DFT results

crystal, space group, system, theory, remark, result
tetragonal F₄O₂Rb₂Te, I4/m, "Vac_Rb⁰, 36-atom cell", r²SCAN, -, M_tot per cell 1 Bohr magnetons; maximum atom-resolved spin moment 0.146 Bohr magnetons
Pd7Au, Fm-3m, -, HSE06, -, density of states N(E) averaged over approximately EF ± 0.4 eV 1.158 states/eV per atom
tetragonal GeO₄V, I4̄, "neutral vanadium self-interstitial, 30-atom cell", HISS, -, calculated gap between the highest occupied and lowest unoccupied levels 1.812 eV; M_tot per cell 10 Bohr magnetons; maximum atom-resolved spin moment 2.422 Bohr magnetons
K2Y2Si2SeS7, P1, -, r²SCAN, doubtful, hole effective mass (harmonic mean over directions) 1.063 m_e
monoclinic F₄Zr, P2₁/c, "(001)-oriented surface, 3.8 Å film", PBEsol, -, VBM depth below vacuum 10.31 eV
monoclinic Ag₂GeHgSe₂Te₂, C2, -, r²SCAN, -, a 13.67 Å; b-axis lattice constant 6.157 Å; cell length c 6.137 Å
trigonal Ca₂IrZn₆, P3̄m1, "(0001)-oriented surface, 11.9 Å film", r²SCAN, -, surface energy 0.97 J/m2
rhombohedral FeNi₂Pt₂, R3m, "(112̄0)-oriented surface, 9.3 Å film", PET-OMat-S (machine-learned potential), -, surface energy 2.19 J/m2
cubic CoInZnZr, F4̄3m, "Zn_Zr⁰, 32-atom cell, from the pure elements", MACE-MPA-0 (machine-learned potential), -, defect formation enthalpy ΔHf 1.25 eV
Ti2CF2, P-3m1, "sheet, 3 layers", LDA, -, density of states N(E) averaged over approximately EF ± 0.2 eV 0.363 states/eV per atom
rhombohedral Ca₂HN, R3̄m, "(112̄0)-oriented surface, 10.6 Å film", GW (G0W0 from r²SCAN), -, calculated band-gap energy 2.37 eV
ScPt5P, P4/mmm, "neutral Sc vacancy, 28-atom cell", r²SCAN-L, -, density of states N(E) averaged over approximately EF ± 0.4 eV 0.374 states/eV per atom
BaCa3Ge2, Pmc21, -, SevenNet-l3i5 (machine-learned potential), -, lowest zone-center optical phonon frequency (negative if imaginary) 50.11 cm^-1
hexagonal HfN₂Nb, P6̄m2, "Cᵢ⁰, 48-atom cell", r²SCAN+SOC, -, density of states N(E) averaged over approximately EF ± 0.4 eV 0.278 states/eV per atom
monoclinic Ga₃In₃SeTe₅, Cm, "2D slab, 1 layer", LDA, doubtful, VBM depth below vacuum 5.25 eV
orthorhombic BiCdHf, Fmmm, -, WC, -, calculated band-gap energy 0.00 eV